TaS2, P substituting for S in a sheet, 1 in 24
functional: GGA-PBEsol
work function: 5.16 eV

TaVNbWO8 in Imm2, (010) surface, 10.2 Å film
functional: GGA-PBEsol
work function: 4.19 eV

FeB-type LaSi in Pnma, (010) surface, 10.0 Å film
functional: r²SCAN
work function: 2.91 eV

Al2 Cu1 Ti1(100) surface in Pmn2_1, 6.2 Å film
functional: LDA
work function: 4.57 eV

Mg3Sn, (0001) film, about 10 Å thick, with Cd for the outermost Mg
functional: GGA-PBEsol
work function: 4.00 eV

C2 Cr1 Mo3 N2(11-20) surface in P-6m2, 4.2 Å film
functional: GGA-PBEsol
remark: doubtful
work function: 4.15 eV

Mo2 W1(100) surface in Fmmm, 7.8 Å film
functional: r²SCAN
work function: 4.05 eV

PbGe in F-43m, (110) surface, 9.1 Å film
functional: AM05
work function: 4.15 eV